{"compound": "hexagonal YNi₄B", "space_group": "P6/mmm, hexagonal", "method": "DFT (r2SCAN)", "average DOS within approximately ±0.4 eV of the Fermi level [states/eV per atom]": 0.558}
{"compound": "monoclinic W₃MoGeSi₇", "space_group": "Cm, monoclinic", "system": "+2.4% biaxial strain in the (001) plane", "method": "DFT (PBEsol)", "average DOS within approximately ±0.4 eV of the Fermi level [states/eV per atom]": 0.154, "elastic strain energy [meV/atom]": 23.81, "mean in-plane normal stress in the tension-positive convention [GPa]": 11.23}